Formula; System; Functional; Shortest Si-Ir distance from the solute [Å]; Shortest Si-Al distance from the solute [Å]; Bader charge of the Si solute [e]; Voronoi volume of the Si solute [Å³]
Si→Al substitution (Si in place of Al) at the Σ3 (112)[11̄0] symmetric tilt GB in CsCl-structure IrAl; lowest-energy site, one solute atom per 0.88 nm²; DFT (r2SCAN); 2.51; 2.67; 1.07; 13.3